[DFT (LDA)] LaCo2Ge2 in I4/mmm: electronic DOS in a window of about ±0.4 eV centered on the Fermi energy = 0.883 states/eV per atom
[DFT-PBE] EuCd2As2 in P-3m1, no. 164: electronic DOS in a window of about ±0.4 eV centered on the Fermi energy = 0.566 states/eV per atom, spin polarisation near the Fermi level = 77.45 %, largest local spin magnetic moment μ_spin = 6.599 Bohr magnetons
[DFT-PBE] Ta3Nb3As2P4 in Pmm2, no. 25, superlattice, 2/2 stacking: electronic DOS in a window of about ±0.4 eV centered on the Fermi energy = 0.234 states/eV per atom
[DFT (LDA)] AlGaNP in Pm, no. 6, superlattice, 3/3 stacking: electronic DOS in a window of about ±0.4 eV centered on the Fermi energy = 0.075 states/eV per atom
[PW91] Ge2NbSiC2Sn2 in P3m1, 1 + 1 superlattice: electronic DOS in a window of about ±0.4 eV centered on the Fermi energy = 0.507 states/eV per atom
[DFT (LDA)] SnMoNi6 in Pmm2, 1 + 1 superlattice: electronic DOS in a window of about ±0.4 eV centered on the Fermi energy = 0.806 states/eV per atom
[DFT-PBEsol] Mg2AuAgCd2 in P-6m2, no. 187: electronic DOS in a window of about ±0.4 eV centered on the Fermi energy = 0.277 states/eV per atom
[DFT-PBE] TiTaC in Cmmm, no. 65: electronic DOS in a window of about ±0.4 eV centered on the Fermi energy = 0.467 states/eV per atom
[DFT-PBEsol] CoNiAg2Cu4 in P4/mmm, 1 + 1 superlattice (remark: not the ground state): electronic DOS in a window of about ±0.4 eV centered on the Fermi energy = 0.801 states/eV per atom, spin polarisation near the Fermi level = -52.55 %, largest local spin magnetic moment μ_spin = 1.452 Bohr magnetons
[DFT-PBEsol] TaWN2 in P-6m2, no. 187: electronic DOS in a window of about ±0.4 eV centered on the Fermi energy = 0.388 states/eV per atom
[DFT (LDA)] TiZrSi in Cmcm: electronic DOS in a window of about ±0.4 eV centered on the Fermi energy = 1.111 states/eV per atom
[PW91] Ni4PtGeSi2 in Pmm2, no. 25, superlattice, 1/1 stacking (remark: doubtful: the average over energy may be far from the value at the Fermi level itself, and can even change the other way): electronic DOS in a window of about ±0.4 eV centered on the Fermi energy = 0.597 states/eV per atom
[DFT-PBE] Sc2ZrAs2Se2 in Pmmm, no. 47: electronic DOS in a window of about ±0.4 eV centered on the Fermi energy = 0.385 states/eV per atom
[WC] CrN in P6_3/mmc, no. 194: electronic DOS in a window of about ±0.4 eV centered on the Fermi energy = 0.594 states/eV per atom
[DFT-PBE] TiWAl4 in F-43m, no. 216: electronic DOS in a window of about ±0.4 eV centered on the Fermi energy = 0.714 states/eV per atom
[DFT-PBEsol] AgCu2Au in P3m1, no. 156: electronic DOS in a window of about ±0.4 eV centered on the Fermi energy = 0.298 states/eV per atom
[AM05] LiNbNCl in P-6m2, no. 187 (remark: doubtful): electronic DOS in a window of about ±0.4 eV centered on the Fermi energy = 0.433 states/eV per atom
[DFT (LDA)] Hf3ZrSiCN2 in Pm, no. 6, superlattice, 1/1 stacking: electronic DOS in a window of about ±0.4 eV centered on the Fermi energy = 0.311 states/eV per atom
[DFT (LDA)] Mn2CoNiSi2 in P-6m2, no. 187, superlattice, 1/1 stacking: electronic DOS in a window of about ±0.4 eV centered on the Fermi energy = 0.843 states/eV per atom, spin polarisation near the Fermi level = -21.61 %, largest local spin magnetic moment μ_spin = 1.797 Bohr magnetons
[DFT-r2SCAN] Ta2Nb4C3N3 in Pc, no. 7, superlattice, 2/2 stacking: electronic DOS in a window of about ±0.4 eV centered on the Fermi energy = 0.510 states/eV per atom
[DFT (LDA)] AuBiNCl in R3m, no. 160: electronic DOS in a window of about ±0.4 eV centered on the Fermi energy = 0.615 states/eV per atom
[DFT-PBEsol] PdAuCu2Sn4 in Pmm2, 2 + 2 superlattice: electronic DOS in a window of about ±0.4 eV centered on the Fermi energy = 0.361 states/eV per atom
[DFT-PBEsol] SrPdPt in Imma, no. 74, superlattice, 1/1 stacking: electronic DOS in a window of about ±0.4 eV centered on the Fermi energy = 0.517 states/eV per atom
[DFT-r2SCAN] Mg2ZnCuO4 in P-6m2, 1 + 1 superlattice: electronic DOS in a window of about ±0.4 eV centered on the Fermi energy = 0.111 states/eV per atom, spin polarisation near the Fermi level = -91.70 %, largest local spin magnetic moment μ_spin = 0.623 Bohr magnetons
[AM05] PtPdSe4 in P2/m, no. 10: electronic DOS in a window of about ±0.4 eV centered on the Fermi energy = 0.346 states/eV per atom
[DFT-PBE] FeCoB2 in Pmn2_1, no. 31: electronic DOS in a window of about ±0.4 eV centered on the Fermi energy = 0.673 states/eV per atom, largest local spin magnetic moment μ_spin = 1.254 Bohr magnetons
[r2SCAN+rVV10] MoWGe2Si2 in P4mm, no. 99, superlattice, 1/1 stacking: electronic DOS in a window of about ±0.4 eV centered on the Fermi energy = 0.140 states/eV per atom
[DFT-PBE] WSiGe in Cmmm, no. 65, superlattice, 1/1 stacking: electronic DOS in a window of about ±0.4 eV centered on the Fermi energy = 0.215 states/eV per atom, G_H = 159.3 GPa, E_VRH = 374.2 GPa, Voigt-Reuss-Hill Poisson ratio ν_VRH = 0.174, v_L (polycrystal) = 6.116 km/s, transverse elastic wave velocity in the polycrystal = 3.841 km/s
[DFT (LDA)] RuSi2 in Fm-3m, no. 225: electronic DOS in a window of about ±0.4 eV centered on the Fermi energy = 0.639 states/eV per atom
[PBE+D3(BJ)] VSnSe2S2 in P2/m, no. 10, superlattice, 2/2 stacking: electronic DOS in a window of about ±0.4 eV centered on the Fermi energy = 0.537 states/eV per atom, spin polarisation near the Fermi level = 45.32 %, largest local spin magnetic moment μ_spin = 0.958 Bohr magnetons
[DFT-PBE] Ti2FeNiSn2 in P-4m2, 2 + 2 superlattice: electronic DOS in a window of about ±0.4 eV centered on the Fermi energy = 0.776 states/eV per atom, spin polarisation near the Fermi level = -34.86 %, largest local spin magnetic moment μ_spin = 1.522 Bohr magnetons
[DFT-PBEsol] CrFeTe2 in Pmma, no. 51, superlattice, 1/1 stacking (remark: not the ground state): electronic DOS in a window of about ±0.4 eV centered on the Fermi energy = 1.063 states/eV per atom, spin polarisation near the Fermi level = -28.74 %, largest local spin magnetic moment μ_spin = 2.799 Bohr magnetons